PBEsol on r²SCAN geometries predicts that Ti_Mo in a-MoN (averaged over the different sites) (remark: not checked against measurements; a learned potential made the glass; only 2 sites gave a value; sites were chosen for an easy hop of the host's atom) has a solute–vacancy binding energy for an adjacent Mo vacancy (positive = attraction) of 0.11 eV and a ΔQ relative to Mo self-diffusion (ΔEm − Eb, vacancy mechanism, Eb > 0 for attraction) of -0.52 eV.

RPBE on r²SCAN geometries gives Ag on Mo's site in amorphous MoN (mean over sites) (remark: not checked against measurements; a learned potential made the glass; some hops differ from the host atom's; only 1 site gave a value; sites were chosen for an easy hop of the host's atom) a solute–vacancy binding energy for an adjacent Mo vacancy (positive = attraction) of 1.44 eV.